Within HSEsol, monoclinic Mg$_{8}$Cd$_{8}$OTe$_{3}$Se$_{12}$ in #5 is found to have a theoretical band gap with spin-orbit coupling of 1.70 eV, a density of 4.73 g/cm³ and an energy above competing phases of 111 meV/atom.

Within r2SCAN+U, the (001) surface of CaMnO3 in Pnma is found to have a surface energy of 1.40 J/m².

orthorhombic CaPtZn in #62 was studied in r2SCAN+rVV10, where its volume equals 19.4 Å³ per atom.

cubic Ti$_{3}$Zn$_{2}$O in #213 was studied in PBEsol, where its energy of formation equals -1.13 eV per atom.

Within r2SCANh, tetragonal Mg$_{2}$CdZnS$_{4}$ in #121 is found to have a volume of 22.4 Å³ per atom.

Within r2SCAN, the (101) surface of Sr5Bi2O2 in P4/mmm is found to have a surface energy of 0.63 J/m².

Within r2SCAN, the (101) surface of Rh5Ge3 in Pbam is found to have a surface energy of 1.75 J/m².

the tetragonal ZrO$_{2}$(102) surface in #137 was studied in r2SCAN+rVV10, where its surface energy equals 1.74 J/m². Experiment gives ZrO2 (tetragonal, P42/nmc) a mean surface energy of 0.9 J/m² (nanostructure, surface enthalpy, nanocrystalline samples, area from XRD crystallite size, oxide melt solution calorimetry).

Within r2SCAN+rVV10, monoclinic La$_{2}$Sn$_{2}$O$_{7}$ in #11 is found to have a volume of 16.9 Å³ per atom.

zinc-blende AgI was studied in r2SCAN+rVV10, where its density-of-states mass of the electrons equals 0.20 mₑ, its density-of-states mass of the holes equals 2.15 mₑ, its electrons' least distance to the next band, among the states near their edge equals 4.36 eV, its electron mass in the lightest direction equals 0.21 mₑ, its electron mass in the heaviest direction equals 0.21 mₑ and its distance from the electrons' edge to the other spin's equals 0.00 eV. When AgI (phase not stated) is measured, the electron mass is 0.53 m_e (weighted average over directions).

MS2-LiB in P63/mmc was studied in r2SCAN, where its volume equals 11.4 Å³ per atom.

Within r2SCAN+rVV10, for its lowest face, W2CuAl5 in P-4m2 is found to have a surface energy of 2.18 J/m² and a work function of 4.66 eV.

the monoclinic Cd$_{2}$GaBi$_{5}$(20$\bar{1}$) surface in #8 was studied in PBEsol, where its surface energy equals 0.29 J/m².

orthorhombic YSc$_{2}$Te in #63 was studied in PBEsol, where its shear modulus equals 41 GPa and its Young's modulus equals 102 GPa.

Within r2SCAN+U, monoclinic GeVO$_{2}$ in #12 is found to have a volume of 12.1 Å³ per atom.

the monoclinic ScSe$_{3}$(001) surface in #11 was studied in r2SCAN+rVV10, where its surface energy equals 0.17 J/m².